Computed values

r2SCAN+rVV10//rev-vdW-DF2 predicts that the reaction CH3CNCH3* → CH3NCCH2* + H* on Ru(10-11) (remark: the same calculation in rev-vdW-DF2 missed its lab check) has a transition-state energy relative to the adsorbed reactant of 0.39 eV.